{"compound": "O vacancy whose neighbors include 2 N in place of 2 O, near the interface of a-HfO₂ on a-In₂O₃", "system": "2.4 Å into the a-In₂O₃ from interface 1", "method": "TASK", "remark": "one site in one model; a metastable level in HSE06; the glass itself may hold the carrier; includes a wider rearrangement of the stack; the same calculation in HSE06 missed its lab check", "transition level above valence band of amorphous In2O3 (+1/0) [eV]": 0.74}